Simulation summary

| compound | symmetry | case | theory | result | observed |
|---|---|---|---|---|---|
| C | Fd-3m | under +2.25% shear between [001] and [110] | r2SCAN meta-GGA | lowest zone-centre optic mode frequency (negative when imaginary) 1293 1/cm; average high-frequency dielectric constant 5.788; directionally averaged long-wavelength refractive index 2.406 | unstrained C (diamond, Fd-3m): electronic permittivity = 5.7 (from n squared), refractive index = 2.42 (average index) |
| In1 Sb1 Sn1 | P3m1 | in the unit cell of AuSnSb | SevenNet-l3i5 (machine-learned potential) | lowest zone-centre optic mode frequency (negative when imaginary) 91.94 1/cm | - |
| Ag1 Sc1 Si1 Sn1 | Pmmm | - | DFT (PBEsol) | lowest zone-centre optic mode frequency (negative when imaginary) 39.52 1/cm | - |
| KMg4Sb3 | R-3m | +1% biaxial strain in the (0001) plane | DFT (PBEsol) | lowest zone-centre optic mode frequency (negative when imaginary) 48.56 1/cm | - |
| HfNbO4 | I41md | - | DFT (PBEsol) | lowest zone-centre optic mode frequency (negative when imaginary) -57.05 1/cm | - |
| KNaSe | P4/nmm | - | DFT (PBEsol) | lowest zone-centre optic mode frequency (negative when imaginary) 80.20 1/cm; average high-frequency dielectric constant 3.971; directionally averaged long-wavelength refractive index 1.993; birefringence (ne − no) -0.013 | - |
| alpha-Zn2V2O7 | - | +3% (001) biaxial strain | r2SCAN meta-GGA | lowest zone-centre optic mode frequency (negative when imaginary) 78.08 1/cm; average high-frequency dielectric constant 4.037; directionally averaged long-wavelength refractive index 2.009 | - |
| SrLi2SiTe4 | I-42m | +1.6% biaxial strain in the (001) plane | r2SCAN meta-GGA | lowest zone-centre optic mode frequency (negative when imaginary) 52.95 1/cm | - |
| Mo2 S8 Ta1 W1 | P3m1 | in the unit cell of TaWV2S8 | rVV10 | lowest zone-centre optic mode frequency (negative when imaginary) 18.35 1/cm | - |
| Hg3AsClI2 | Pm | - | DFT (PBEsol) | lowest zone-centre optic mode frequency (negative when imaginary) 17.19 1/cm | - |
| Be1 S4 Zn3 | R3m | +2.4% [1-100] uniaxial strain, lateral dimensions fixed | r2SCAN meta-GGA | lowest zone-centre optic mode frequency (negative when imaginary) 61.29 1/cm; average high-frequency dielectric constant 5.286; directionally averaged long-wavelength refractive index 2.299 | - |
| defect chalcopyrite CdAl2Se4 | I-4 | in the unit cell of MgAl2Se4 | Hartree-Fock | lowest zone-centre optic mode frequency (negative when imaginary) 73.47 1/cm | - |